Computed values

Li2NaRbS2 (P4mm, tetragonal) | DFT (r2SCAN) | average electron effective mass 0.40 m₀
PdCs2H2 (I4/mmm, tetragonal) | DFT (r2SCAN) | average electron effective mass 0.39 m₀